amorphous Si3N4 with 4.3 NH2 and 4.3 NH per nm², surface N atom (bonded to 3 Si; 3.0 Å below the surface's top heavy atom; one of 11 alike); PBEsol ΔSCF on r2SCAN+rVV10 geometries (remark: its lab check passed, but had no case like this; one small patch, and a learned potential made the glass; the surface is metastable, as it has a lower form); N 1s photoelectron peak position on a vacuum-referenced binding-energy scale calibrated with one experimental line: 401.25 eV; N 1s core-level shift with respect to the substrate line: 0.08 eV
clean C54-TiSi2(001), N atom (bonded to 2 C and Hf, and to Ti of the surface; one of 2 alike) of intact adsorbed Hf(NMe2)4, θ = 0.64 nm⁻²; r2SCAN ΔSCF on r2SCAN+rVV10 geometries (remark: its lab check passed, but had no case like this; the thin slab distorts; the surface is metastable, as it has a lower form); E_B(N 1s) (E_F = 0, calibrated to one experimental line): 398.34 eV
bare NiSi(010), in the setting Pnma, whose b is the shortest axis, N atom (bonded to H and 2 C, and to Si of the surface) of intact adsorbed HNMe2, coverage 0.89 per nm²; r2SCAN ΔSCF on r2SCAN+rVV10 geometries (remark: its lab check passed, but had no case like this; the thin slab distorts; the surface is metastable, as it has a lower form); E_B(N 1s) (E_F = 0, calibrated to one experimental line): 401.04 eV
HfO2 on InGaZn4O7 (both amorphous), added N atom (bonded to 1 Ga at 1.90 Å and 3 Zn at 1.92 to 2.04 Å; 1.5 Å into the amorphous InGaZn4O7 from the interface) at an O vacancy with 2 N in place of 2 O beside it (charge 0; 1.1 Å into the amorphous InGaZn4O7 from the interface) in a stack; r2SCAN ΔSCF on HSE06 geometries (remark: atoms' shifts narrowly missed their lab check; one small model of the interface; includes a wider rearrangement of the stack); N 1s core-level binding energy referenced to the a-InGaZn4O7 VBM (calibrated against one experimental line): 394.71 eV
clean Ru(0001), N atom (in N2; bonded to N, and to Ru of the surface) of reacted N2O (split into N2 (on Ru) and O (on Ru)), θ = 0.99 nm⁻²; r2SCAN ΔSCF on r2SCAN+rVV10 geometries (remark: other products may be lower); E_B(N 1s) (E_F = 0, calibrated to one experimental line): 400.35 eV
Ir(111) with one fcc-bound O atom per four top-layer Ir atoms (2×2 periodicity), N atom (bonded to 2 H and N, and to Ir of the surface) of intact adsorbed N2H4, θ = 0.98 nm⁻²; PBEsol ΔSCF on r2SCAN+rVV10 geometries; E_B(N 1s) (E_F = 0, calibrated to one experimental line): 400.64 eV
bare (10-10) face of GaN, surface N atom (bonded to 4 Ga; 0.9 Å below the surface's top heavy atom; one of 6 alike); r2SCAN ΔSCF on r2SCAN+rVV10 geometries (remark: its lab check passed, but had no case like this); N 1s photoelectron peak position on a vacuum-referenced binding-energy scale calibrated with one experimental line: 402.21 eV; N 1s core-level shift with respect to the substrate line: 0.42 eV; initial-state contribution to the N 1s core-level shift relative to the substrate peak: 0.37 eV; final-state (screening) contribution to the N 1s binding energy shift from the substrate line: 0.05 eV
surface-hydroxylated (0001) α-Al2O3 (areal density of bridging OH = 15.3 nm⁻²), N atom (in C8H24N4Ta; bonded to 2 C and Ta; accepting an H bond from O; one of 4 alike) of the adsorbed product of the step O-H* + Ta(NMe2)5 → O-Ta(NMe2)4* + HNMe2, θ = 0.73 nm⁻²; r2SCAN ΔSCF on r2SCAN+rVV10 geometries (remark: its lab check passed, but had no case like this; the product may have lower forms); N 1s core ionization energy (relative to the vacuum level of the surface with no adsorbate, calibrated using one experimental peak): 401.75 eV
clean Rh(111), N atom (bonded to 2 C and Si, and to Rh of the surface) of intact adsorbed SiMe3(NMe2), θ = 1.01 nm⁻²; PBEsol ΔSCF on r2SCAN+rVV10 geometries (remark: its lab check passed, but had no case like this); E_B(N 1s) (E_F = 0, calibrated to one experimental line): 399.31 eV
gaseous diisopropylamine (HNiPr2), N atom (bonded to H and 2 C), isolated molecule; r2SCAN ΔSCF on r2SCAN+rVV10 geometries; N 1s photoelectron peak position on a vacuum-referenced binding-energy scale calibrated with one experimental line: 404.12 eV; N 1s XPS peak shift in binding energy, referenced to N with 3 bonded H neighbours in NH3 vapour: -1.40 eV; initial-state N 1s chemical shift referenced to N bonded to 3 H atoms in the free NH3 molecule: -0.02 eV; final-state term of ΔBE(N 1s) vs. gas-phase NH3 (reference N bonded to 3 H): -1.38 eV
bare (10-10) face of AlN, surface N atom (bonded to H and 3 Al; level with the adsorbate-free surface's top heavy atom) beside reacted HCl (split into Cl (on Al) and H (on N)), θ = 1.08 nm⁻²; HSE06 ΔSCF on r2SCAN+rVV10 geometries (remark: its lab check passed, but had no case like this; other products may be lower); N 1s core ionization energy (relative to the vacuum level of the surface with no adsorbate, calibrated using one experimental peak): 402.25 eV; N 1s core-level shift with respect to the substrate line: 1.13 eV
amorphous HfO2 with 6.7 OH per nm², N atom (bonded to 2 C and Hf) of intact adsorbed HfCp(NMe2)3, coverage 0.84 per nm²; HSE06 ΔSCF on r2SCAN+rVV10 geometries (remark: its lab check passed, but had no case like this; one small patch, and a learned potential made the glass; at best metastable, as a reacted form is lower; a bond of the surface opens); N 1s core ionization energy (relative to the vacuum level of the surface with no adsorbate, calibrated using one experimental peak): 402.26 eV